Calculated properties

crystal, system, method, remark, result
β-Si₃N₄(0001) with 6.0 OH/nm² and 6.0 NH/nm², "reaction O-H* + HfCpCl3 → O-Hf(C5H5)Cl2* + HCl (HfCpCl3 = trichloro(cyclopentadienyl)hafnium), simulation cell cross-section 1.50 nm²", ωB97M-V//r2SCAN+rVV10, not checked against measurements; the gaseous product is hardly bound there; the slab has a lower form, "final-state energy with products adsorbed, relative to reactants at infinite separation -0.25 eV"
monoclinic Ga₂O₃, "Cᵢ, charge +3, spin 1/2, about Cs symmetry, nucleus: Ga with 4 O at 1.79 to 1.96 Å, 2.68 Å from the atom with the most spin", HSE06, this charge is never the stable one; the isotropic part lacks core polarization, gallium-69 hyperfine parameter along the principal axis of weakest coupling 139 MHz; intermediate-magnitude principal value of the ⁶⁹Ga hyperfine tensor 140 MHz; ⁶⁹Ga principal hyperfine coupling constant (largest in magnitude) 161 MHz
"(Ca, Hf)-codoped w-GaN with Ca on 8.33% and Hf on 8.33% of cation sites", "σ = 0, single SQS configuration, Ga₄₀Ca₄Hf₄N₄₈", r2SCAN+rVV10, this method missed its lab check, optical dielectric constant normal to the c-axis 5.64; εzz^∞ (z ∥ c) 5.82
zinc blende AlN with Ca on 8.33% of the cation sites and Hf on 8.33% of the cation sites, "stress-free, one quasi-random Al40Ca4Hf4N48 cell", r2SCAN+rVV10, not checked against measurements, energy relative to the wurtzite phase 61.7 meV per formula unit